Calculated properties

Task: estimate the r2SCAN+rVV10 result for the band of the Si-H stretch of SiH bonded to Ge and two Si (one mode per cell) at the reacting site before the step SiH2Cl2(g) → SiHCl2* + H* (at two bonded surface atoms (bare Ge and bare Ge)) on otherwise hydrogen-terminated Si(110) surface (A_cell = 1.3 nm²).
Answer: harmonic vibrational wavenumber ν̃ 2129 1/cm, anharmonic wavenumber ν̃_anh (Morse approximation) 2049 1/cm and harmonic freq. (deuterated, H → D) 1531 1/cm

Q: What does r2SCAN+rVV10 give for the band of the Si-C stretch of CH3 bonded to Si (mixed with the skeletal bend at Si bonded to C, two N and O; one mode per cell) at the reacting site after the step O-H* + SiMe2(NMe2)2 → O-SiMe(NMe2)2* + CH4 on amorphous SiO2 slab bearing 4.1 OH per square nanometer of surface (A_cell = 1.5 nm²) (remark: such values missed their lab check in r2SCAN+rVV10; one small patch, and a learned potential made the glass; the product may have lower forms)?
A: The harmonic vibrational wavenumber ν̃ is 769 1/cm and the harmonic freq. (deuterated, H → D) is 715 1/cm.